Calculated properties

B3PW91 run on rhombohedral AlInSb2 (#160) finished: calculated bandgap = 1.35 eV
LDA run on tetragonal CoLuPO (#129), biaxially strained by -0.75% in the (001) plane finished: calculated bandgap = 0.00 eV
PBEsol run on trigonal ZnRbNaS2 (#156) finished: volume per atom = 25.6 Å³ per atom
PBEsol run on tetragonal Pt4Nb3 (#139) finished: softest optical mode frequency at q = 0 (negative if unstable) = 61.64 cm-1
LDA+U run on Sc2ZnSnO6 (R3) finished: softest optical mode frequency at q = 0 (negative if unstable) = 130.9 cm-1, mean high-frequency relative permittivity = 4.670, long-wavelength index of refraction (isotropic average) = 2.161, optical birefringence (extraordinary minus ordinary) = -0.060
r2SCAN run on rhombohedral SnSrF6 (#148) finished: Hill shear modulus = 7.15 GPa, polycrystalline Young's modulus (Hill) = 11.80 GPa, C11 = 13.00 GPa, C12 = -9.35 GPa, C13 = 2.51 GPa
PBEsol run on monoclinic Cd5MgS6 (#8), -3.6% biaxial (010) strain at constant perpendicular cell length (remark: without LO-TO splitting) finished: highest phonon wavenumber at q = 0 (without LO–TO splitting) = 383 cm-1
SevenNet-0 (machine-learned potential) run on rhombohedral strontium zincate (SrZnO2) (#166) finished: softest optical mode frequency at q = 0 (negative if unstable) = 106.8 cm-1
r2SCAN run on tetragonal Ca2H2BrI (#99), keeping the Sr2H2BrI lattice finished: calculated direct gap E_g,dir = 4.080 eV
PBEsol+DMFT run on WMo2 (Cmcm) finished: largest long-lived d-shell local moment in the paramagnetic state = 0.033 Bohr magnetons, largest instantaneous d-shell moment m_inst = 1.738 Bohr magnetons, quasiparticle mass enhancement = 1.070
rMS-RPBEl run on tetragonal Pd4PtNiMg6 (#139), +0.8% axial strain in the [001] direction finished: near-Fermi-level density of states (DOS, window half-width ≈ 0.4 eV) = 0.292 states/eV per atom
r2SCAN run on Ga5N3Sb2 (R3m) finished: formation energy = -0.20 eV/atom
GAM run on hexagonal Ni2SrGe (#194) finished: formation energy = -0.18 eV/atom
PBEsol run on orthorhombic Ni2LuGe2 (#69) finished: near-Fermi-level density of states (DOS, window half-width ≈ 0.4 eV) = 0.647 states/eV per atom, highest Γ-point phonon frequency of the simulation cell = 289.0 cm-1
HISS run on trigonal Zr2YN3 (#164) finished: near-Fermi-level density of states (DOS, window half-width ≈ 0.2 eV) = 0.205 states/eV per atom, Hill shear modulus = 173.4 GPa, polycrystalline Young's modulus (Hill) = 422.0 GPa, C11 = 468.4 GPa, C12 = 123.5 GPa, C13 = 144.9 GPa
PBEsol run on NbNi3 (Pm-3n) (remark: doubtful: the cell is unstable against strain in DFT) finished: C11 = 402.7 GPa, C12 = 138.1 GPa, C44 = -34.28 GPa
PBEsol run on tetragonal Pb7Pd5 (#107) finished: formation energy = -0.21 eV/atom
r2SCAN run on TiVW2 (Cmmm) finished: near-Fermi-level density of states (DOS, window half-width ≈ 0.2 eV) = 1.123 states/eV per atom, avg. Fermi velocity v_F = 3.685 10⁵ m/s, direction-averaged ω_p = 6.351 eV, direction-averaged ρλ = 6.368 10⁻¹⁶ Ω m²
PET-OMat-S (machine-learned potential) run on tetragonal AgLaTe (#129) (remark: without LO-TO splitting) finished: highest phonon wavenumber at q = 0 (without LO–TO splitting) = 140 cm-1
HSE06 run on SrCaGe (F-43m) finished: formation energy = -0.59 eV/atom
EV93 run on orthorhombic Ru2Zn3Y (#65) finished: near-Fermi-level density of states (DOS, window half-width ≈ 0.2 eV) = 0.694 states/eV per atom
PET-MAD-S 1.6 (machine-learned potential) run on cubic VAu3Se4 (#215) finished: formation energy = -0.26 eV/atom
r2SCAN run on monoclinic gallium sesquioxide, +3% biaxial (010) strain at constant perpendicular cell length (remark: without LO-TO splitting) finished: highest phonon wavenumber at q = 0 (without LO–TO splitting) = 699 cm-1; vs observed: unstrained Ga2O3 (β, C2/m): highest zone-centre phonon 772 cm⁻¹ (298 K, Ag(10), highest Raman-active mode)
PET-OMat-S (machine-learned potential) run on monoclinic HgCu2GeS2Te2 (#5), biaxially strained by +1% in the (010) plane finished: volume per atom = 24.8 Å³ per atom